NiAl in Pm-3m, Ir on Ni's site, rich limits set by the pure elements or spontaneous vacancies, ignoring other compounds
functional: PBEsol on r2SCAN geometries
remark: not checked against measurements
heat of solution of bulk iridium at the Ni-rich limit: -0.31 eV
heat of solution of bulk iridium at the Al-rich limit: -1.43 eV

amorphous-phase GaF3, ligand transfer F* + Hacac → acac* + HF, which hands acac to a top Ga atom (originally bonded to 5 F), periodic surface cell, 1.39 nm² in area
functional: transition-state theory on ωB97M-V//r2SCAN+rVV10
remark: r2SCAN+rVV10 missed its lab check on barriers; a lower path may exist; one site of one small amorphous model; the products lie above the transition state
base-10 logarithm of the forward rate constant in s⁻¹ at 150 °C, with the adsorbed state as the initial state: 2.9
base-10 logarithm of the forward rate constant in s⁻¹ at 250 °C, with the adsorbed state as the initial state: 4.8
base-10 logarithm of the forward rate constant in s⁻¹ at 350 °C, with the adsorbed state as the initial state: 6.1

a free-standing (101) film of 5 cation layers cut from tetragonal (P42/nmc) Hf0.5Zr0.5O2, indexed on a 3.6 × 3.6 × 5.2 Å cell, Hf and Zr in alternate planes, with 4 × (O added as a peroxide) on each face per 45 Å² cell
functional: LDA on r2SCAN+rVV10 geometries
remark: not checked against measurements; it may have no barrier to the lower form; only metastable
γ_surf (mean of both faces, relative to the crystal and free O2 at 0 K): 1.57 J/m²
relative energy (references: bulk monoclinic P21/c and free O2, 0 K): 527.0 meV per cation
absolute difference in E_vac between the top and bottom surfaces: 0.05 eV

clean GaN(10-10), reaction Ga(CH3)3(g) → Ga(CH3)2* + CH3* (dissociative adsorption; Ga(CH3)2 goes to the N atom and CH3 to the B atom) at two bonded surface atoms (bare B and bare N), 1.32 nm² cell
functional: RPBE//r2SCAN+rVV10
remark: not checked against measurements
adsorption energy before reaction, E(adsorbed) − E(separated): 0.03 eV
E(product) − E(separated reactants): 0.29 eV

a free-standing (112) film of 8 cation layers cut from tetragonal (P42/nmc) HfO2, indexed on a 3.6 × 3.6 × 5.2 Å cell, with 1 NH3 taken up on each face per 36 Å² cell
functional: r2SCAN+rVV10
remark: not checked against measurements; it may have no barrier to the lower form; sensitive to the arrangement of H; only metastable
absolute difference in E_vac between the top and bottom surfaces: 0.08 eV

Ti3SiC2 in P63/mmc, Rh on Si's site
functional: DFT (r2SCAN)
QTAIM atomic charge q(Rh): -1.27 e
Rh site moment, m(Rh): 0 Bohr magnetons
relaxation volume: 6.4 Å3
shortest Rh-Si interatomic distance: 2.70 Å
shortest Rh-Ti interatomic distance: 2.76 Å

reaction SiH3CH3* → CH3* + SiH3* on Si-terminated TaSi2(10-12) whose surface already holds 7.9 CH3O per nm², slab area 1.53 × 10⁻¹⁴ cm² per cell
functional: rev-vdW-DF2
remark: this method missed its lab check on clean surfaces' barriers; the layer has a lower arrangement that the search missed; the barrier may be too high, as the path starts above the reactants' lowest state; the surface itself rearranges; counts from the reactant's rearranged layer; the top may be too high, as its layer is in a higher form than the reactant's; the search may have missed a lower arrangement of the layer; may include a further rebuilding of the surface
apparent activation energy relative to the gas-phase reactant: 3.39 eV

Ge(100)-(2×1), with one H on each dimer atom, gain peak (mostly the umbrella of CH3 bonded to C) in the infrared difference spectrum (after less before, reacting groups only, field normal to the surface, 20 cm-1 line width) of the step Ge-H* + Hf(NEtMe)4 → Ge-NEtMe* + HfH(NEtMe)3, 1.3 nm² cell
functional: r2SCAN+rVV10
remark: not checked against measurements; the product may have lower forms
IR intensity gain per cell, expressed as a single line of equal peak height: 11 km/mol